Computed values

Fe2Pt5Zn in I4/mmm was studied in optPBE-vdW, where its density of states within about 0.2 eV of the Fermi level equals 0.794 states/eV per atom, its spin polarisation near the Fermi level equals 3.89 % and its largest spin moment on one atom equals 2.829 μB.
Within revTPSS, CuNi2 in P-3m1 (+1.5% biaxial strain in (0001), no Poisson relaxation) is found to have a density of states within about 0.2 eV of the Fermi level of 1.268 states/eV per atom, a mean Fermi velocity of 2.627 10⁵ m/s, a spin polarisation near the Fermi level of -69.86 %, a largest spin moment on one atom of 0.510 μB, an energy relative to the unstrained cell of 5.962 meV/atom and a mean in-plane stress, positive in tension of 7.134 GPa.
Within GGA-PBEsol, SrCrPO2 in P4/mmm (at 4 GPa) is found to have a density of states within about 0.2 eV of the Fermi level of 0.600 states/eV per atom.
Co4Y2Si3P in P4mm (+1% uniaxial strain parallel to [110]) was studied in r²SCAN, where its density of states within about 0.2 eV of the Fermi level equals 0.470 states/eV per atom, its spin polarisation near the Fermi level equals 33.13 %, its largest spin moment on one atom equals 0.677 μB, its energy relative to the unstrained cell equals 1.057 meV/atom and its uniaxial stress, positive in tension equals 2.143 GPa.
Within r²SCAN+rVV10, NiZr2GeSi in C2/m (+2.4% equibiaxial strain in (001)) is found to have a density of states within about 0.2 eV of the Fermi level of 0.489 states/eV per atom.
RuTa in P4/mmm (+1.5% uniaxial strain parallel to [001]) was studied in WC, where its density of states within about 0.2 eV of the Fermi level equals 1.016 states/eV per atom and its mean Fermi velocity equals 4.904 10⁵ m/s.
Within rev-vdW-DF2, TiK2N2 in P-3m1 (-1.2% equibiaxial strain in (0001)) is found to have a density of states within about 0.2 eV of the Fermi level of 0.443 states/eV per atom, an energy relative to the unstrained cell of 2.893 meV/atom and a mean in-plane stress, positive in tension of -2.262 GPa.
Within LDA, AgTl2Sb in Amm2 is found to have a density of states within about 0.2 eV of the Fermi level of 0.323 states/eV per atom.
ZnIr3Nb2 in P4/mmm (cell parameters taken from Mn2Ir3Zn) was studied in GGA-PBEsol, where its density of states within about 0.2 eV of the Fermi level equals 0.705 states/eV per atom.
Within GGA-PBEsol, Pt7Ti in I4/mmm (+1% biaxial strain in (001), no Poisson relaxation) is found to have a density of states within about 0.2 eV of the Fermi level of 0.935 states/eV per atom, an energy relative to the unstrained cell of 4.544 meV/atom and a mean in-plane stress, positive in tension of 5.761 GPa.
Ba2FeTaO6 in P4/mmm was studied in r²SCAN (remark: not the ground state), where its density of states within about 0.2 eV of the Fermi level equals 0.153 states/eV per atom, its spin polarisation near the Fermi level equals -71.10 % and its largest spin moment on one atom equals 3.980 μB.
SnAg3 in P6_3/mmc (+1.6% biaxial strain in (10-10), no Poisson relaxation) was studied in GGA-PBEsol (remark: doubtful), where its density of states within about 0.2 eV of the Fermi level equals 0.277 states/eV per atom.
Within GGA-PBEsol, AuCd-type IrMo is found to have a density of states within about 0.2 eV of the Fermi level of 0.666 states/eV per atom and a mean Fermi velocity of 5.509 10⁵ m/s.
1T-SiTe2 was studied in r²SCAN+D4, where its density of states within about 0.2 eV of the Fermi level equals 0.402 states/eV per atom and its mean Fermi velocity equals 5.176 10⁵ m/s.
Within LDA, S in I4/mmm is found to have a density of states within about 0.2 eV of the Fermi level of 0.328 states/eV per atom and a mean Fermi velocity of 8.760 10⁵ m/s.
Within SOGGA, PtPd2CoTe6 in R-3 (at 1 GPa) is found to have a density of states within about 0.2 eV of the Fermi level of 0.466 states/eV per atom.